Calculated properties

[r²SCAN+rVV10 with HSE06 band edges] Rh(001) on Al2O3(100) (β-gallia structure): Schottky barrier to the conduction band = 2.92 eV
[r²SCAN+rVV10 with HSE06 band edges] film of hexagonal AuSn(101̄1) on cubic KCl(100) (remark: this method failed a lab check: a barrier's change between two metals on one substrate): Schottky barrier to the conduction band = 3.11 eV, Schottky barrier to the valence band = 3.48 eV
[r²SCAN+rVV10 with HSE06 band edges] film of cubic Ir(111) on tetragonal GeO₂(100) (remark: this method failed a lab check: a barrier's change between two metals on one substrate): Schottky barrier to the conduction band = 0.701 eV, Schottky barrier to the valence band = 3.05 eV
[r²SCAN+rVV10 with HSE06 band edges] film of hcp Os(101̄1) on tetragonal Cu₂ZnGeSe₄(103) (remark: this method failed a lab check: a barrier's change between two metals on one substrate): Schottky barrier to the conduction band = -0.0458 eV, Schottky barrier to the valence band = 0.841 eV
[r²SCAN+rVV10 with HSE06 band edges] film of rutile RuO₂(101) on orthorhombic AlTaO₄(001), fit 2 (remark: this method failed a lab check: a barrier's change between two metals on one substrate): Schottky barrier to the conduction band = 2.61 eV, Schottky barrier to the valence band = 2.37 eV
[r²SCAN+rVV10 with HSE06 band edges] ZrO2-terminated BaZrO₃(001) with a Pt(001) overlayer: Schottky barrier to the conduction band = 2.41 eV
[r²SCAN+rVV10 with HSE06 band edges] film of hexagonal Hf(0001) on cubic BAs(111)A, fit 3 (remark: this method failed a lab check: a barrier's change between two metals on one substrate): Schottky barrier to the conduction band = 0.856 eV, Schottky barrier to the valence band = 0.899 eV
[r²SCAN+rVV10 with HSE06 band edges] monolayer MoSe2 on Pb(100) (remark: this method failed a lab check: a barrier's change between two contacts, against spectra): Schottky barrier to the conduction band = 0.512 eV, Schottky barrier to the valence band = 1.29 eV